Calculations on the reaction N2H4(g) → N2H3* + H* (dissociative adsorption; N2H3 goes to the Ga atom and H to the N atom) at two bonded surface atoms (bare Ga and bare N) on adsorbate-free GaN(10-10) (1.32 nm² cell) with r2SCAN+rVV10 yield a d(N–Ga) at the TS (bond formed) of 2.06 Å, a d(H–N) at the TS (bond formed) of 1.44 Å, a d(N–H) at the TS (bond cleaved) of 1.26 Å and a lower bound on the imaginary vibrational wavenumber of the transition state of 1368 cm^-1.